Computed values

We ran SevenNet-l3i5 (machine-learned potential) on a neutral missing Mg atom in MgHg₃S₃Se (R3m) (relative to the pure elements, supercell of 32 atoms) and found that its formation energy is 4.05 eV.
We ran HSE on a neutral Pd-on-Sc antisite defect in Sc₂PdCu (Fm3̄m) (relative to the pure elements, supercell of 32 atoms) (remark: doubtful: it includes the strain energy of another functional's geometry) and found that its formation energy is 0.05 eV.